Calculated properties

r2SCAN+U run on CuMnCr2O6 (space group P1, no. 1) finished: calculated least direct gap = 0.82 eV
r2SCAN+rVV10 run on Au3Ga2Te4 (space group C2/c, no. 15) finished: states at the Fermi level per eV per atom of its element (Au 5d) = 0.066, states at the Fermi level per eV per atom of its element (Ga 4s) = 0.016, states at the Fermi level per eV per atom of its element (Ga 4p) = 0.031, states at the Fermi level per eV per atom of its element (Te 5s) = 0.004, states at the Fermi level per eV per atom of its element (Te 5p) = 0.21
r2SCAN meta-GGA run on BaSrBiSbO6 (space group R3, no. 146) finished: distance to the next valence band = 1.07 eV
r2SCAN meta-GGA run on YbAuZn (space group Pnma, no. 62) finished: formation energy = -0.72 eV per atom
r2SCAN+U+rVV10 run on CsCo2PdBr8 (space group R-3, no. 148) finished: mean Bader charge (Cs) = 0.86 e, mean Bader charge (Co) = 1.07 e, mean Bader charge (Pd) = 0.69 e, mean Bader charge (Br) = -0.46 e
r2SCAN meta-GGA run on LuCd2SbO6 (space group R3, no. 146) finished: distance to the next valence band = 0.00 eV
r2SCAN meta-GGA run on Hf2GaN (space group P63/mmc) finished: mean interband ε2 from 800 to 2500 nm = 25
r2SCAN meta-GGA run on Y2Ag2Sn3 (space group Cmcm, no. 63) finished: absorption of a small sphere in water (400 to 700 nm) = 12 μm²/μm³, absorption of a small sphere in water (700 to 1350 nm) = 4.8 μm²/μm³